First-principles data

W₂VN₃ [P-6] was studied in LAK (remark: doubtful), where its spin polarisation near the Fermi level equals 63.76 % and its largest spin moment on one atom equals 1.329 μB. Within PBEsol, PdNi [Pm-3m] (remark: doubtful) is found to have a spin polarisation near the Fermi level of -59.33 %.